{"compound": "amorphous InGaZnO4 of low density (5.53 g/cm³)", "system": "In atom (neighbours O at 2.17, 2.17, 2.20, 2.22, 2.29 and 2.31 Å; nearest metal Zn at 3.04 Å; 4.66 Å from the defect) at an O vacancy (charge +1; the missing O was bonded to 1 Ga and 2 Zn; nearest metals Ga at 1.6 Å, Zn at 1.9 Å, Ga at 3.0 Å, Zn at 3.2 Å and Ga at 3.7 Å)", "method": "LAK on r2SCAN geometries", "remark": "not checked against measurements; a learned potential made the glass; the isotropic part lacks core polarization; this form is never the stable one in HSE06", "isotropic hyperfine interaction with the indium-115 nucleus [MHz]": 30.7, "smallest-magnitude principal value of the ¹¹⁵In hyperfine tensor [MHz]": 30.0, "A_mid(¹¹⁵In) (hyperfine principal value of intermediate magnitude) [MHz]": 30.5, "A_max(¹¹⁵In) (hyperfine principal value of largest magnitude) [MHz]": 31.6}